- Br8 Ca1 Mn1 Sn2 in P2/m: r2SCAN+U+rVV10 electron mass (at 5° from c) 0.71 m_e, electron mass (at 5° from the normal to the bc plane) 1.2 m_e, electron mass (along b) 2.7 m_e
- Rb3SmBi2Te6 in C2/m: r2SCAN+rVV10 electron mass (along a) 0.34 m_e, electron mass (along b) 0.35 m_e, electron mass (normal to the ab plane) 5.7 m_e
- C18H6Mn3O12 in P21/c: r2SCAN+rVV10 electron mass (at 2° from the normal to the bc plane) 4.4 m_e, electron mass (at 2° from c) 7.9 m_e, electron mass (along b) 29 m_e
- AgAuCl4 in C2/c: r2SCAN+rVV10 electron mass (at 18° from a) 0.67 m_e, electron mass (at 18° from the normal to the ab plane) 1.1 m_e, electron mass (along b) 4.1 m_e
- O2 Sr1 Tl2 in R-3m: r2SCAN+rVV10 electron mass (in the ab plane) 0.34 m_e, electron mass (along c) 0.20 m_e
- In2 Se2 Te1 in C2/m: r2SCAN+rVV10 electron mass (along b) 0.14 m_e, electron mass (at 19° from the normal to the bc plane) 0.26 m_e, electron mass (at 19° from c) 0.28 m_e
- I6 Pb1 Sn2 in R-3m: r2SCAN+rVV10 electron mass (in the ab plane) 0.28 m_e, electron mass (along c) 9.9 m_e
- niobium oxyphosphate in Pna21: r2SCAN electron mass (along c) 0.37 m_e, electron mass (along b) 28 m_e, electron mass (along a) 49 m_e